First-principles data

* SiH3SiH2 adsorbed on the Ru(0001) surface precovered with 5.9 × 10^14 O atoms/cm², lateral cell area: 1.02 nm²: rev-vdW-DF2 (remark: this method missed its lab check on clean surfaces; an adsorbate has partly split; an adsorbed state may be short-lived) ΔΔE_ads vs. clean surface (positive = weaker binding) 1.03 eV
* atomic H coadsorbed with 1.7 preadsorbed (CH3)3CN per nm² on Mo(110), lateral cell area: 1.75 nm²: optB88-vdW//rev-vdW-DF2 (remark: the same calculation in rev-vdW-DF2 missed its lab check on clean surfaces; the clean surface's cell may differ in width) ΔΔE_ads vs. clean surface (positive = weaker binding) -0.06 eV